Simulation summary

When the dissociative attachment process e + CF3I → I⁻ + CF3 in the gas phase is calculated with r2SCAN-D4//ωB97X-D3(BJ) (remark: not checked against measurements), the thermochemical threshold energy at 0 K is -0.82 eV.

When electron-impact ion-pair formation from gas-phase RhOF giving RhO⁺ and F⁻ is calculated with r2SCAN-D4//ωB97X-D3(BJ) (remark: not checked against measurements), the thermochemical threshold energy at 0 K is 9.70 eV.

We ran B2GP-PLYP-D3(BJ)//ωB97X-D3(BJ) on the gas-phase dissociative ionization e⁻ + ZrF4(thf) → ZrF4 + THF⁺ + 2 e⁻ (thf: tetrahydrofuran) (remark: not checked against measurements) and found that its thermochemical threshold energy at 0 K is 10.39 eV.

When the SiBr2 + F⁺ + 2e⁻ channel in the electron ionization of gas-phase SiFBr2 is calculated with B2GP-PLYP-D3(BJ)//ωB97X-D3(BJ) (remark: not checked against measurements), the thermochemical threshold energy at 0 K is 22.01 eV.

When the gas-phase dissociative ionization e⁻ + Mo(NH2)4 → Mo(NH2)3⁺ + NH2 + 2 e⁻ is calculated with r2SCAN-D4//ωB97X-D3(BJ) (remark: not checked against measurements), the thermochemical threshold energy at 0 K is 9.31 eV.

We ran PBE0-D3(BJ)//ωB97X-D3(BJ) on Co(CO)⁻ formation by electron attachment to gas-phase CoI(CO) with loss of a neutral iodine atom (remark: not checked against measurements) and found that its thermochemical threshold energy at 0 K is 2.79 eV.

When the gas-phase dissociative electron attachment e⁻ + NiFCl → NiF⁻ + Cl is calculated with r2SCAN-D4//ωB97X-D3(BJ) (remark: not checked against measurements; a ground state's spin is unsure), the thermochemical threshold energy at 0 K is 2.88 eV.

We ran B2GP-PLYP-D3(BJ)//ωB97X-D3(BJ) on the gas-phase reaction e + Co(CO)2(NO)(PH3) → NO⁺ + Co(CO)2(PH3) + 2e (remark: not checked against measurements; spin-contaminated) and found that its thermochemical threshold energy at 0 K is 11.29 eV.

We ran r2SCAN-D4//ωB97X-D3(BJ) on the gas-phase dissociative electron attachment e⁻ + NiI2 → NiI⁻ + I (remark: not checked against measurements; a ground state's spin is unsure) and found that its thermochemical threshold energy at 0 K is 1.36 eV.

We ran PBE0-D3(BJ)//ωB97X-D3(BJ) on the gas-phase dissociative ionization e⁻ + AlBr3(PMe3) → AlBr2(PMe3)⁺ + Br + 2 e⁻ (remark: not checked against measurements) and found that its thermochemical threshold energy at 0 K is 10.13 eV.

We ran CCSD(T)//ωB97X-D3(BJ) on the Mg⁺ + S⁻ ion-pair channel in gas-phase electron–MgS collisions (remark: not checked against measurements) and found that its thermochemical threshold energy at 0 K is 7.69 eV.

When the gas-phase dissociative electron attachment e⁻ + NbO(OMe)3 → NbO(OMe)2⁻ + OCH3 is calculated with B2GP-PLYP-D3(BJ)//ωB97X-D3(BJ) (remark: not checked against measurements), the thermochemical threshold energy at 0 K is 3.87 eV.